DFT results

At the PET-OMAD-S+D3(BJ) (machine-learned potential) level, Mg3AlGaSe6 (space group R3m) (+1.5% uniaxial strain along [1-100]) (remark: without LO-TO splitting) shows a highest zone-center phonon of 366 cm⁻¹.
At the HISS+SOC level, Sr3Bi2O8 (space group R-3m) shows a computed smallest direct gap of 3.916 eV and a hole mass (harmonic mean over directions) of 1.100 m_e.
At the rVV10 level, ScCl3 (space group R-3, No. 148) shows a formation energy of -2.35 eV per atom. Measurements on it find a formation enthalpy of -925.1 kJ/mol (298 K).
According to PBEsol, Cu2Al2S3O (space group Pm, No. 6) (remark: doubtful) has a static dielectric constant of 13.5.
At the PBEsol level, Mg5TiGa2 (space group C222, No. 21) shows a volume of 19.0 Å³ per atom.
According to HSE12s, BeCd3Se2Te2 (space group Pmm2, No. 25) has a volume of 28.6 Å³ per atom.
According to r2SCAN, Ni2Al (space group Cmc21, No. 36) (at 5 gigapascals) has a computed band gap of 0.00 eV.
According to MACE-MPA-0 (machine-learned potential), HgZnSeS (space group Cc, No. 9) (uniaxial strain ∥ [010]: +2.4%, transverse dimensions constant) has a lowest optical phonon at the zone centre (negative if imaginary) of 33.63 cm⁻¹.
According to SevenNet-l3i5+D3(BJ) (machine-learned potential), TiP2O6F2 (space group P-3, No. 147) has a volume of 13.3 Å³ per atom.
At the r2SCAN level, MgCdZnSe2S (space group P1, No. 1) shows a hole mass (harmonic mean over directions) of 0.412 m_e, a highest zone-centre vibration of the computed cell of 340.5 cm⁻¹ and an energy of mixing from MgCdZnSe3 and MgCdZnS3 in the Cm structure of 0.202 meV/atom.
According to PBEsol+DMFT, MnCu2Ga (space group P4/mmm, No. 123) (remark: not the ground state) has a largest lasting moment of a d shell in the paramagnet of 3.119 μB and a largest instantaneous moment of a d shell of 3.345 μB.
According to HSE03+SOC, WTiMo2Te8 (space group Pmm2, No. 25) (at 0.5 gigapascals) has a density of states within about 0.4 eV of the Fermi level of 0.349 states/eV per atom.